Relaxed structures from a DFT study of atomic Si adsorbed on Co/Si-terminated CoSi(100) precovered with 6.8 N per nm²

They can include metastable forms and reference structures, such as a clean host or a free molecule. Learned potentials proposed many of the starting structures, and made any amorphous part.

A slab (Co48N8Si49), relaxed in rev-vdW-DF2 with the first 48 atoms held:
105
Lattice="12.4992 0 0 -3.1248 9.3744 0 0 0 22.5" pbc="T T F"
Co 0 2.219 6
Co 6.25 2.219 6
Co 3.125 5.344 6
Co 9.374 5.344 6
Co 0 8.469 6
Co 6.25 8.469 6
Si 0.983 0 6.055
Si 7.232 0 6.055
Si 4.107 3.125 6.055
Si 10.357 3.125 6.055
Si 0.983 6.25 6.055
Si 7.232 6.25 6.055
Si 4.687 0.58 6.874
Si 10.937 0.58 6.874
Co 2.468 1.562 6.929
Co 8.718 1.562 6.929
Si 1.562 3.704 6.874
Si 7.812 3.704 6.874
Co -0.657 4.687 6.929
Co 5.593 4.687 6.929
Si -1.562 6.829 6.874
Si 4.687 6.829 6.874
Co 2.468 7.812 6.929
Co 8.718 7.812 6.929
Co 4.687 2.468 8.21
Co 10.937 2.468 8.21
Co 1.562 5.593 8.21
Co 7.812 5.593 8.21
Co -1.562 8.718 8.21
Co 4.687 8.718 8.21
Si 0.58 1.562 8.264
Si 6.829 1.562 8.264
Si 3.704 4.687 8.264
Si 9.954 4.687 8.264
Si 0.58 7.812 8.264
Si 6.829 7.812 8.264
Co 5.344 0 9.139
Co 11.594 0 9.139
Si 3.125 0.983 9.084
Si 9.374 0.983 9.084
Co 2.219 3.125 9.139
Co 8.469 3.125 9.139
Si 0 4.107 9.084
Si 6.25 4.107 9.084
Co -0.906 6.25 9.139
Co 5.344 6.25 9.139
Si 3.125 7.232 9.084
Si 9.374 7.232 9.084
Si 0.987 0.009 10.431
Co 0.029 2.25 10.443
Co 6.255 2.253 10.414
Co 3.136 5.34 10.394
Co 9.364 5.311 10.45
Si 7.241 6.236 10.443
Co 0.01 8.452 10.409
Co 6.256 8.478 10.432
Si 7.235 0.072 10.463
Si 10.373 3.134 10.454
Si 0.99 6.228 10.462
Si 4.114 3.187 10.611
Si 4.71 0.531 11.264
Si 10.958 0.594 11.273
Co 2.438 1.559 11.303
Co 8.773 1.558 11.292
Si -1.581 6.809 11.302
Si 4.613 6.809 11.31
Co 2.479 7.789 11.321
Co 8.719 7.783 11.286
Si 7.815 3.623 11.369
Si 1.622 3.714 11.351
Co -0.695 4.707 11.359
Co 5.663 4.735 11.458
Co -1.585 8.737 12.534
Co 4.705 8.787 12.497
Co 4.606 2.186 12.628
Co 10.986 2.507 12.583
Co 1.544 5.589 12.597
Co 7.713 5.598 12.601
Si 0.609 7.822 12.654
Si 6.86 7.861 12.681
Si 0.584 1.503 12.768
Si 9.902 4.572 12.789
N 6.185 4.893 13.336
Co 5.351 6.429 13.398
Co 8.477 9.346 13.426
Si 2.936 0.867 13.517
Si 9.457 1.163 13.495
Si 6.576 1.439 13.521
Si 9.444 7.396 13.544
Co 2.252 3.009 13.567
Co 8.387 3.002 13.552
Si 0.021 4.338 13.578
Co -0.87 6.372 13.602
Si 3.048 7.606 13.648
Si 3.164 5.078 14.007
N 9.577 5.758 14.041
N 0.346 2.716 14.07
N 6.657 8.957 14.077
N 3.588 9.212 14.095
Si 5.622 3.509 14.174
Co 1.572 9.232 14.219
N 3.93 3.592 14.413
N 3.889 6.468 14.655
N 6.966 2.637 14.768
Si 0.109 7.792 15.034

A slab (Co48N8Si49), relaxed in rev-vdW-DF2 with the first 48 atoms held:
105
Lattice="12.4992 0 0 -3.1248 9.3744 0 0 0 22.5" pbc="T T F"
Co 0 2.219 6
Co 6.25 2.219 6
Co 3.125 5.344 6
Co 9.374 5.344 6
Co 0 8.469 6
Co 6.25 8.469 6
Si 0.983 0 6.055
Si 7.232 0 6.055
Si 4.107 3.125 6.055
Si 10.357 3.125 6.055
Si 0.983 6.25 6.055
Si 7.232 6.25 6.055
Si 4.687 0.58 6.874
Si 10.937 0.58 6.874
Co 2.468 1.562 6.929
Co 8.718 1.562 6.929
Si 1.562 3.704 6.874
Si 7.812 3.704 6.874
Co -0.657 4.687 6.929
Co 5.593 4.687 6.929
Si -1.562 6.829 6.874
Si 4.687 6.829 6.874
Co 2.468 7.812 6.929
Co 8.718 7.812 6.929
Co 4.687 2.468 8.21
Co 10.937 2.468 8.21
Co 1.562 5.593 8.21
Co 7.812 5.593 8.21
Co -1.562 8.718 8.21
Co 4.687 8.718 8.21
Si 0.58 1.562 8.264
Si 6.829 1.562 8.264
Si 3.704 4.687 8.264
Si 9.954 4.687 8.264
Si 0.58 7.812 8.264
Si 6.829 7.812 8.264
Co 5.344 0 9.139
Co 11.594 0 9.139
Si 3.125 0.983 9.084
Si 9.374 0.983 9.084
Co 2.219 3.125 9.139
Co 8.469 3.125 9.139
Si 0 4.107 9.084
Si 6.25 4.107 9.084
Co -0.906 6.25 9.139
Co 5.344 6.25 9.139
Si 3.125 7.232 9.084
Si 9.374 7.232 9.084
Si 0.984 0.011 10.432
Si 7.247 0.061 10.449
Co 6.27 2.233 10.409
Co 0.024 2.253 10.438
Co 3.145 5.35 10.384
Si 1.006 6.226 10.449
Co 0.005 8.453 10.386
Co 6.281 8.484 10.416
Si 10.36 3.144 10.465
Co 9.359 5.315 10.463
Si 7.23 6.205 10.474
Si 4.116 3.167 10.555
Si 4.696 0.532 11.301
Si 10.97 0.595 11.274
Co 2.439 1.558 11.289
Co 8.755 1.561 11.31
Si 1.625 3.701 11.333
Co 5.635 4.666 11.337
Si 4.65 6.748 11.345
Si -1.575 6.801 11.297
Co 8.739 7.771 11.286
Si 7.774 3.641 11.427
Co -0.688 4.698 11.362
Co 2.515 7.806 11.359
Si 0.577 7.754 12.525
Co -1.583 8.735 12.531
Co 4.772 8.75 12.454
Co 4.707 2.293 12.574
Co 11.005 2.514 12.56
Co 1.596 5.559 12.556
Si 6.886 7.858 12.645
Co 7.713 5.613 12.657
Si 0.606 1.506 12.801
Si 9.926 4.604 12.85
Co 5.459 6.411 13.438
Co 8.521 9.329 13.426
Si 3.002 0.872 13.45
Si 9.512 1.148 13.5
Si 6.653 1.422 13.475
Co 2.332 3 13.538
Si 9.473 7.361 13.544
Co 8.491 3.016 13.562
Si 0.086 4.314 13.576
Co -0.759 6.358 13.608
Si 3.211 7.586 13.702
Si 3.323 5.053 13.845
Co 1.742 9.217 13.759
N 6.557 5.192 14.02
N 0.49 2.722 14.112
Si 5.819 3.66 14.07
N 9.865 5.8 14.137
N 6.727 8.937 14.061
N 3.743 9.208 14.078
N 4.097 3.544 14.212
N 7.023 2.604 14.682
N 3.937 6.395 14.692
Si 0.324 7.854 14.899

A slab (Co48N8Si49), relaxed in rev-vdW-DF2 with the first 48 atoms held:
105
Lattice="12.4992 0 0 -3.1248 9.3744 0 0 0 22.5" pbc="T T F"
Co 0 2.219 6
Co 6.25 2.219 6
Co 3.125 5.344 6
Co 9.374 5.344 6
Co 0 8.469 6
Co 6.25 8.469 6
Si 0.983 0 6.055
Si 7.232 0 6.055
Si 4.107 3.125 6.055
Si 10.357 3.125 6.055
Si 0.983 6.25 6.055
Si 7.232 6.25 6.055
Si 4.687 0.58 6.874
Si 10.937 0.58 6.874
Co 2.468 1.562 6.929
Co 8.718 1.562 6.929
Si 1.562 3.704 6.874
Si 7.812 3.704 6.874
Co -0.657 4.687 6.929
Co 5.593 4.687 6.929
Si -1.562 6.829 6.874
Si 4.687 6.829 6.874
Co 2.468 7.812 6.929
Co 8.718 7.812 6.929
Co 4.687 2.468 8.21
Co 10.937 2.468 8.21
Co 1.562 5.593 8.21
Co 7.812 5.593 8.21
Co -1.562 8.718 8.21
Co 4.687 8.718 8.21
Si 0.58 1.562 8.264
Si 6.829 1.562 8.264
Si 3.704 4.687 8.264
Si 9.954 4.687 8.264
Si 0.58 7.812 8.264
Si 6.829 7.812 8.264
Co 5.344 0 9.139
Co 11.594 0 9.139
Si 3.125 0.983 9.084
Si 9.374 0.983 9.084
Co 2.219 3.125 9.139
Co 8.469 3.125 9.139
Si 0 4.107 9.084
Si 6.25 4.107 9.084
Co -0.906 6.25 9.139
Co 5.344 6.25 9.139
Si 3.125 7.232 9.084
Si 9.374 7.232 9.084
Co 0.021 2.195 10.396
Co 6.287 2.241 10.427
Si 4.113 3.142 10.436
Si 10.379 3.096 10.438
Co 9.38 5.36 10.377
Co 0.01 8.489 10.394
Co 6.24 8.493 10.372
Si 7.241 -0.001 10.534
Co 3.164 5.352 10.461
Si 1.016 6.332 10.486
Si 7.188 6.317 10.506
Si -2.139 9.362 10.494
Si 10.889 0.499 11.312
Si 1.543 3.667 11.296
Si 7.81 3.72 11.282
Co -0.666 4.682 11.255
Si -1.494 6.834 11.28
Co 2.564 7.821 11.34
Co 8.702 7.795 11.3
Si 4.638 0.473 11.394
Co 2.442 1.522 11.44
Co 8.714 1.611 11.366
Co 5.557 4.669 11.393
Si 4.74 6.869 11.367
Co 4.81 2.46 12.425
Co 11.031 2.404 12.536
Si 9.978 4.739 12.528
Co 1.53 5.567 12.519
Co 7.859 5.603 12.5
Co -1.699 8.576 12.611
Co 4.733 8.748 12.707
Si 0.595 1.303 12.888
Si 6.89 1.556 12.853
Si 3.616 4.721 13.133
Co 5.402 0.05 13.486
Co 1.917 3.106 13.506
Si -0.059 4.248 13.455
Co 5.447 6.159 13.472
Si 9.372 7.073 13.504
Co 8.295 9.265 13.482
Si 9.445 1.325 13.587
Si 6.435 4.248 13.561
Co 8.742 3.366 13.71
Co -1.051 6.148 13.702
Si 2.628 7.272 13.693
Si 3.337 1.48 13.761
Si 0.027 8.24 13.911
N 0.05 2.615 13.979
N 3.787 3.183 13.961
N 0.932 6.767 14.031
N 6.271 9.09 14.063
N 6.916 2.727 14.177
N 3.77 6.09 14.243
Si 6.799 7.494 14.381
N 3.895 0.187 14.723
N 8.445 7.815 14.766
Si 10.086 4.701 14.928

A slab (Co48N8Si49), relaxed in rev-vdW-DF2 with the first 48 atoms held:
105
Lattice="12.4992 0 0 -3.1248 9.3744 0 0 0 22.5" pbc="T T F"
Co 0 2.219 6
Co 6.25 2.219 6
Co 3.125 5.344 6
Co 9.374 5.344 6
Co 0 8.469 6
Co 6.25 8.469 6
Si 0.983 0 6.055
Si 7.232 0 6.055
Si 4.107 3.125 6.055
Si 10.357 3.125 6.055
Si 0.983 6.25 6.055
Si 7.232 6.25 6.055
Si 4.687 0.58 6.874
Si 10.937 0.58 6.874
Co 2.468 1.562 6.929
Co 8.718 1.562 6.929
Si 1.562 3.704 6.874
Si 7.812 3.704 6.874
Co -0.657 4.687 6.929
Co 5.593 4.687 6.929
Si -1.562 6.829 6.874
Si 4.687 6.829 6.874
Co 2.468 7.812 6.929
Co 8.718 7.812 6.929
Co 4.687 2.468 8.21
Co 10.937 2.468 8.21
Co 1.562 5.593 8.21
Co 7.812 5.593 8.21
Co -1.562 8.718 8.21
Co 4.687 8.718 8.21
Si 0.58 1.562 8.264
Si 6.829 1.562 8.264
Si 3.704 4.687 8.264
Si 9.954 4.687 8.264
Si 0.58 7.812 8.264
Si 6.829 7.812 8.264
Co 5.344 0 9.139
Co 11.594 0 9.139
Si 3.125 0.983 9.084
Si 9.374 0.983 9.084
Co 2.219 3.125 9.139
Co 8.469 3.125 9.139
Si 0 4.107 9.084
Si 6.25 4.107 9.084
Co -0.906 6.25 9.139
Co 5.344 6.25 9.139
Si 3.125 7.232 9.084
Si 9.374 7.232 9.084
Co 0 2.211 10.402
Co 6.268 2.258 10.369
Co 3.11 5.32 10.423
Co 9.386 5.358 10.398
Si 7.26 6.244 10.438
Co 0.032 8.471 10.42
Co 6.262 8.483 10.375
Si 0.999 0.047 10.516
Si 7.207 0.088 10.47
Si 4.124 3.108 10.471
Si 0.979 6.204 10.459
Si 10.351 3.149 10.562
Si 4.763 0.604 11.297
Si 10.961 0.586 11.32
Co 2.548 1.556 11.29
Co 8.711 1.577 11.319
Co -0.606 4.641 11.343
Co 5.527 4.707 11.341
Si 4.636 6.808 11.268
Co 2.446 7.775 11.284
Si 1.525 3.597 11.371
Si 7.757 3.642 11.388
Si -1.594 6.727 11.402
Co 8.789 7.825 11.421
Co 4.641 8.693 12.446
Co 7.762 5.557 12.519
Si 6.786 7.781 12.493
Co -1.397 8.71 12.53
Co 4.766 2.484 12.628
Co 1.578 5.545 12.574
Co 10.957 2.381 12.695
Si 0.653 7.665 12.717
Si 3.697 4.584 12.752
Co 2.23 9.285 13.395
Si 9.169 0.81 13.463
Si 3.23 1.124 13.496
Co 2.207 3.028 13.496
Co -0.858 6.224 13.523
Si -0.031 4.204 13.597
Si 6.239 4.469 13.622
Co 5.394 6.449 13.61
Si 3.216 7.402 13.587
Co 8.203 3.128 13.696
Si 9.561 5.097 13.673
Co 8.025 9.254 13.677
Si 0.283 1.61 13.791
N 9.992 3.444 13.795
Si 9.552 7.704 13.825
N 3.384 5.752 14.031
N 0.281 8.861 13.975
N 6.119 2.882 14.141
N -2.467 9.356 14.172
Si 6.565 1.262 14.473
N 8.247 1.522 14.736
N 0.719 3.03 14.667
N 10.119 6.351 14.718
Si 6.644 7.836 14.867

A slab (Co48N8Si48), relaxed in rev-vdW-DF2 with the first 48 atoms held:
104
Lattice="12.4992 0 0 -3.1248 9.3744 0 0 0 22.5" pbc="T T F"
Co 0 2.219 6
Co 6.25 2.219 6
Co 3.125 5.344 6
Co 9.374 5.344 6
Co 0 8.469 6
Co 6.25 8.469 6
Si 0.983 0 6.055
Si 7.232 0 6.055
Si 4.107 3.125 6.055
Si 10.357 3.125 6.055
Si 0.983 6.25 6.055
Si 7.232 6.25 6.055
Si 4.687 0.58 6.874
Si 10.937 0.58 6.874
Co 2.468 1.562 6.929
Co 8.718 1.562 6.929
Si 1.562 3.704 6.874
Si 7.812 3.704 6.874
Co -0.657 4.687 6.929
Co 5.593 4.687 6.929
Si -1.562 6.829 6.874
Si 4.687 6.829 6.874
Co 2.468 7.812 6.929
Co 8.718 7.812 6.929
Co 4.687 2.468 8.21
Co 10.937 2.468 8.21
Co 1.562 5.593 8.21
Co 7.812 5.593 8.21
Co -1.562 8.718 8.21
Co 4.687 8.718 8.21
Si 0.58 1.562 8.264
Si 6.829 1.562 8.264
Si 3.704 4.687 8.264
Si 9.954 4.687 8.264
Si 0.58 7.812 8.264
Si 6.829 7.812 8.264
Co 5.344 0 9.139
Co 11.594 0 9.139
Si 3.125 0.983 9.084
Si 9.374 0.983 9.084
Co 2.219 3.125 9.139
Co 8.469 3.125 9.139
Si 0 4.107 9.084
Si 6.25 4.107 9.084
Co -0.906 6.25 9.139
Co 5.344 6.25 9.139
Si 3.125 7.232 9.084
Si 9.374 7.232 9.084
Co 0.028 2.237 10.433
Co 6.262 2.256 10.4
Si 10.371 3.127 10.444
Co 3.134 5.354 10.406
Si 7.245 6.239 10.44
Co 0.002 8.447 10.397
Co 6.266 8.48 10.419
Si -2.133 9.372 10.433
Si 7.231 0.067 10.47
Co 9.372 5.31 10.451
Si 0.996 6.25 10.493
Si 4.121 3.205 10.571
Si 4.675 0.548 11.27
Si 10.961 0.593 11.271
Co 2.439 1.556 11.285
Co 8.766 1.559 11.29
Si 1.629 3.707 11.342
Co -0.666 4.675 11.31
Si -1.578 6.807 11.286
Si 4.615 6.811 11.32
Co 8.72 7.785 11.278
Si 7.808 3.61 11.389
Co 2.478 7.784 11.393
Co 5.673 4.731 11.459
Co -1.572 8.725 12.547
Co 4.785 8.789 12.488
Co 4.69 2.327 12.572
Co 10.991 2.506 12.559
Co 1.535 5.542 12.624
Co 7.743 5.597 12.595
Si 6.886 7.871 12.698
Si 0.616 1.48 12.762
Si 9.931 4.572 12.76
Si 0.534 7.742 12.793
N 6.206 4.896 13.323
Si 3.073 0.824 13.42
Co 5.385 6.434 13.392
Co 1.939 9.322 13.422
Co 8.5 9.352 13.425
Si 9.468 1.175 13.495
Si 0.015 4.259 13.55
Co -0.968 6.239 13.453
Si 9.44 7.393 13.53
Co 2.331 2.968 13.555
Co 8.427 3.042 13.603
Si 6.712 1.52 13.655
Si 3.262 7.646 13.749
Si 3.156 5.084 14.045
N 9.571 5.751 14.04
N 0.461 2.673 14.079
N 6.718 8.985 14.095
Si 5.651 3.554 14.223
N 3.784 9.268 14.164
N 3.954 3.595 14.413
N 3.947 6.425 14.733
N 7.002 2.742 14.878
